[rev-vdW-DF2 on r2SCAN+rVV10 geometries] one Co atom on a free-standing 1H-MoTe2 sheet with an O impurity on one Te site of the upper surface (remark: not checked against measurements): crossing barrier from the upper face to the lower face, with the landed adatom as initial state = 0.86 eV, permeation barrier through the sheet from the lower side, relative to the adsorption site where the atom lands = 0.02 eV, energy barrier for passing through the monolayer from its lowest-energy site = 1.07 eV
[r2SCAN+rVV10] one Zn atom on free-standing monolayer 1H-MoS2 with one Mo vacancy (remark: not checked against measurements; the atom falls into the opening, which then holds it; leaving the opening costs more): out-of-plane migration barrier through the layer from the landing site = 0.00 eV
[r2SCAN+rVV10] single Ti atom on freestanding 1H-WS2 monolayer with two adjacent S vacancies in the top S layer (remark: not checked against measurements): crossing barrier from the upper face to the lower face, with the landed adatom as initial state = 4.01 eV, permeation barrier through the sheet from the lower side, relative to the adsorption site where the atom lands = 1.81 eV
[r2SCAN+rVV10 on rev-vdW-DF2 geometries] one Au atom on a free-standing trigonal-prismatic (1H) NbS2 monolayer lacking one S atom in the upper face and the S atom directly beneath it (remark: not checked against measurements; leaving the opening costs more; noisy, as this method makes the sheet falsely magnetic): out-of-plane migration barrier through the layer from the landing site = 1.38 eV
[r2SCAN+rVV10] single Ag atom on freestanding graphene with a V3 defect (remark: not checked against measurements; a trap on the path costs more to leave; leaving the opening costs more): out-of-plane migration barrier through the layer from the landing site = 0.02 eV
[HSE06+rVV10 on r2SCAN+rVV10 geometries] individual Ag atom on a free-standing 1H-WS2 membrane with a single-atom W vacancy (remark: not checked against measurements; leaving the opening costs more): out-of-plane migration barrier through the layer from the landing site = 0.01 eV
[rev-vdW-DF2 on r2SCAN+rVV10 geometries] Al/1H-MoS2 free-standing monolayer with a four-S vacancy cluster made of two adjacent empty columns (one Al atom) (remark: not checked against measurements; a trap on the path costs more to leave; leaving the opening costs more): out-of-plane migration barrier through the layer from the landing site = 1.08 eV
[r2SCAN+rVV10] one Pt atom on free-standing pristine monolayer 1T-PtS2 (remark: not checked against measurements): out-of-plane migration barrier through the layer from the landing site = 3.14 eV
[RPBE on r2SCAN+rVV10 geometries] single platinum atom on free-standing graphene with a divacancy whose 4 rim atoms alternate N, O, N, ... (remark: not checked against measurements; a trap on the path costs more to leave; leaving the opening costs more; this method shows no barrier at that structure): out-of-plane migration barrier through the layer from the landing site = -0.11 eV
[HSE06+rVV10 on r2SCAN+rVV10 geometries] Hf adatom on a free-standing 1T-HfS2 monolayer containing a single top-layer S vacancy (remark: not checked against measurements): crossing barrier from the upper face to the lower face, with the landed adatom as initial state = 2.44 eV, permeation barrier through the sheet from the lower side, relative to the adsorption site where the atom lands = 2.85 eV
[r2SCAN+rVV10] one Bi atom on free-standing monolayer 1H-MoS2 with O in place of one S of the upper face (remark: not checked against measurements; assumes that the spin changes freely): crossing barrier from the upper face to the lower face, with the landed adatom as initial state = 7.51 eV, permeation barrier through the sheet from the lower side, relative to the adsorption site where the atom lands = 7.35 eV
[HSE06+rVV10 on r2SCAN+rVV10 geometries] one Al atom on free-standing pristine graphene, at 4% biaxial tension (remark: not checked against measurements): out-of-plane migration barrier through the layer from the landing site = 7.48 eV
[rev-vdW-DF2] individual Zn atom on a free-standing 1H-TaS2 membrane with a single-atom Ta vacancy (remark: not checked against measurements; a trap on the path costs more to leave; leaving the opening costs more): out-of-plane migration barrier through the layer from the landing site = 0.16 eV
[RPBE on r2SCAN+rVV10 geometries] Bi adatom on a free-standing 1T-SnS2 monolayer containing a single top-layer S vacancy (remark: not checked against measurements; may not be converged; from below, a trap on the path costs more to leave): crossing barrier from the upper face to the lower face, with the landed adatom as initial state = 2.04 eV, permeation barrier through the sheet from the lower side, relative to the adsorption site where the atom lands = 2.14 eV
[HSE06+rVV10 on r2SCAN+rVV10 geometries] individual Y atom on a free-standing 1H-MoS2 membrane with a single-atom Mo vacancy (remark: not checked against measurements; a trap on the path costs more to leave; leaving the opening costs more; this method shows no barrier at that structure): out-of-plane migration barrier through the layer from the landing site = -0.06 eV
[r2SCAN+rVV10] single Y atom on freestanding monolayer h-BN with a tetravacancy (one N and its three nearest neighbours missing) (remark: not checked against measurements; leaving the opening costs more): out-of-plane migration barrier through the layer from the landing site = 0.01 eV